Calculated properties

With LC-ωPBE, we obtain for Sc substituting for Ba in Ba2LaRuO6 in P-1 (1 in 6) (remark: not the ground state) a computed highest occupied to lowest unoccupied eigenvalue gap of 6.364 eV, a cell spin magnetic moment of 8 μB and a largest on-site spin moment of 1.960 μB.

With r2SCAN, we obtain for Ag substituting for Au in Li2AuSn2 in Fddd (1 in 6) an a-axis length of 6.446 Å, a cell length b of 6.476 Å, a cell parameter along the c axis of 19.92 Å, a ⟨dNN⟩ (dopant site, 8-fold coordination) of 2.756 Å and an atomic volume change ΔΩ/Ω0 of 0.188 %.

With PBEsol, we obtain for a (001) thin film of Sc₃GeS₂ (~11 Å thick ({110} of the parent cubic lattice), outermost Sc replaced by Ga) a nearest-neighbor distance averaged over all atoms of 2.523 Å, a vertical distance between the top and bottom atoms of 9.445 Å and a nearest-neighbor distance between a substituted site and the rest of the film of 2.452 Å.

With EAM (force field), we obtain for Cu₂Ag₂Co₃ in I4mm (remark: without LO-TO splitting) a maximum zone-center phonon frequency (no LO-TO splitting) of 268 1/cm.

With r2SCAN, we obtain for a Pt₂FeW(110) slab in P4/mmm (t_film = 5.8 Å) a nearest-neighbor distance averaged over all atoms of 2.688 Å, a separation of the film's two opposite outermost atomic planes of 3.829 Å and a shortest interatomic distance of 2.664 Å.

With HSE12s, we obtain for Al₃CuCo₃Ru in P4mm a D(E) averaged from about 0.4 eV below to about 0.4 eV above EF of 0.271 states/eV per atom, a spin polarisation near the Fermi level of -19.66 % and a largest on-site spin moment of 2.384 μB.

With PBEsol, we obtain for BiSn₃Mg₄Sr₂ in P4̄m2 a D(E) averaged from about 0.4 eV below to about 0.4 eV above EF of 0.184 states/eV per atom.

With HSE06, we obtain for antimony at the sulfur position (Sb_S) in ε-In₂S₃ (substituted fraction x = 1/24) a computed largest energy gap near the Fermi level of 0.661 eV, a computed highest occupied to lowest unoccupied eigenvalue gap of 0.661 eV, a cell spin magnetic moment of 1 μB and a largest on-site spin moment of 0.327 μB. In experiments on undoped In2S3 (β, I41/amd), the band gap is 2.1 eV (indirect).

With HSE06, we obtain for a Ga₂In₃Mg₄(100) slab in C2/m (t_film = 9.2 Å) a work function Φ of 4.00 eV.

With HISS, we obtain for a (010) film of Ga2PAs (about 14 Å thick ({11-20} on the underlying hexagonal axes), with N for the outermost As) an E_vac − E_VBM of 4.98 eV.

With BLYP, we obtain for AlB2-type TiB₂ a D(E) averaged from about 0.4 eV below to about 0.4 eV above EF of 0.144 states/eV per atom.

Calculations on the neutral aluminum vacancy (V_Al) (10-fold site) in Al₇Ag₄Ca₃ in P1̄ (supercell of 28 atoms) with r2SCAN yield an average outward movement of the atoms coordinating the defect site of -0.038 Å and a maximum host-atom displacement of 0.156 Å.

With HSE06, we obtain for tungsten at the niobium position (W_Nb) in Au₃NbZr₄ in P4/mmm (substituted fraction x = 1/4) a substitution energy E_sub of 0.18 eV.

Calculations on a neutral Si-on-Ni antisite in ScRuNiSi2 in I-4m2 (25-atom cell) with r2SCAN yield an average outward movement of the atoms coordinating the defect site of 0.143 Å and a maximum host-atom displacement of 0.148 Å.

Calculations on lead at the gallium position (Pb_Ga) in GaZr₂Sb₃ in P4̄m2 (substituted fraction x = 1/4) with r2SCAN+SOC yield a substitution energy E_sub of 1.02 eV.

Calculations on an ordered Ba₀.₅Sr₁.₅Zn(110) slab in C2/m (t_film = 12.8 Å) with HSEsol (remark: doubtful: it includes the strain energy of another functional's geometry) yield a surface energy of 0.53 J/m².